a rearranged form of hydroxylated tetragonal SrTiO3(001), SrO-ended, with OH that bridge two Sr and lattice OH, after adsorbing 0.8 HCl per nm², 1.21 nm² cell by r2SCAN+rVV10 (remark: a rebuilt layer, which a real surface needn't reach; from a provisional projection) => mean ICOHP for Cl-Sr pairs where the added Cl binds to 2 Sr -0.90 eV, average covalent bond order ICOBI between Cl and Sr for newly added Cl bonded to 2 Sr 0.13